DFT results

With DFT-LDA, we obtain for ZrFe2Ge (space group Fm-3m) a G_VRH of 109.3 GPa, a Hill-averaged Young's modulus of 282.4 GPa, a single-crystal elastic constant C11 of 388.3 GPa, a single-crystal elastic constant C12 of 144.3 GPa, a single-crystal elastic constant C44 of 101.6 GPa and a ν (Hill average) of 0.291.

Calculations on La4GeAsTe2 (space group P2/m) (-1% equibiaxial strain in (010)) with HSE06 hybrid DFT yield a volume of 31.6 Å3/atom.

Calculations on V7Ru (space group Im-3m) with r2SCAN meta-GGA yield a density of states within about 0.2 eV of the Fermi energy of 1.365 states/eV per atom.

Calculations on CaGd2NiO5 (space group Immm) with DFT (PBEsol) yield a density of states within about 0.2 eV of the Fermi energy of 0.294 states/eV per atom, a spin polarization near the Fermi level of -68.52 % and a maximum site-projected spin moment of 6.766 Bohr magnetons.